Calculated properties

[DFT-PBE] ordered Sn0.5Si0.5C (P-4m2), (001) biaxial strain, ε = +2.4%: strain energy = 13.40 meV atom⁻¹, direction-averaged in-plane stress σip (positive for tension) = 6.641 GPa